{"compound": "Nb₂Pd", "space_group": "P4/nmm", "system": "external pressure of 2 GPa", "method": "DFT-HSE06", "N(E) within ~0.2 eV of E_F [states/eV per atom]": 0.651}
{"compound": "TiNb₂RuN₂", "space_group": "Imm2", "system": "using the TiMo₂RuN₂ cell parameters", "method": "DFT-r2SCAN", "N(E) within ~0.2 eV of E_F [states/eV per atom]": 0.434, "intraband plasma frequency ω_p (isotropic average) [eV]": 3.075, "ρ × λ (directional average) [10⁻¹⁶ Ω m²]": 16.85}
{"compound": "MnNi₃S₄", "space_group": "P4̄3m", "method": "optB88-vdW+SOC", "N(E) within ~0.2 eV of E_F [states/eV per atom]": 0.521}
{"compound": "RbSi", "space_group": "P3m1", "method": "DFT (LDA)", "N(E) within ~0.2 eV of E_F [states/eV per atom]": 0.355, "Fermi velocity averaged over the Fermi surface [10⁵ m/s]": 3.856}
{"compound": "RuB", "space_group": "P-6m2", "system": "+2.4% biaxial strain in the (11-20) plane", "method": "DFT-HSE06", "N(E) within ~0.2 eV of E_F [states/eV per atom]": 0.209, "Fermi velocity averaged over the Fermi surface [10⁵ m/s]": 8.469, "E_strained − E_unstrained [meV per atom]": 25.92, "average in-plane normal stress (+ tensile, − compressive) [GPa]": 17.03}
{"compound": "Sc₂NiAs", "space_group": "Amm2", "system": "(001) biaxial strain, ε = -3%", "method": "DFT (LDA)", "N(E) within ~0.2 eV of E_F [states/eV per atom]": 0.689, "Fermi velocity averaged over the Fermi surface [10⁵ m/s]": 2.597, "E_strained − E_unstrained [meV per atom]": 23.25, "average in-plane normal stress (+ tensile, − compressive) [GPa]": -7.834}
{"compound": "TiSnSe₄", "space_group": "P3̄m1", "method": "LDA+SOC", "N(E) within ~0.2 eV of E_F [states/eV per atom]": 0.199}
{"compound": "ReIr₃", "space_group": "P6₃/mmc", "method": "DFT-HSE06", "remark": "doubtful", "N(E) within ~0.2 eV of E_F [states/eV per atom]": 0.789}